According to r2SCAN on HSE06 geometries, the (N_O–Mg_Zr) defect complex in monoclinic ZrO2 (charge 0, spin 1/2, on the O site with 3 Zr at a mean 2.09 Å, about C1 symmetry, nucleus: Zr with 6 O at 2.05 to 2.31 Å and 1 N at 2.26 Å, 2.26 Å from the atom with the most spin) (remark: the isotropic part is numerically unsure by about 3 MHz; the isotropic part lacks core polarization; in a test radical the isotropic part was over 25% off the all-electron value) has an a_iso(⁹¹Zr) of 14.5 MHz.
According to HSE06 hybrid DFT, the (La_Zr–F_O) defect complex in HfZrO4 [Pc] (polar orthorhombic phase, Hf and Zr in alternate (001) planes, charge +1, spin 1/2, on the O site with 2 Hf and 1 Zr at a mean 2.11 Å, about C1 symmetry, nucleus: Zr with 7 O at 2.02 to 2.29 Å, 2.12 Å from the atom with the most spin) (remark: a lower, rearranged state exists; the isotropic part is numerically unsure by about 3 MHz; the isotropic part lacks core polarization) has an a_iso(⁹¹Zr) of 15.7 MHz.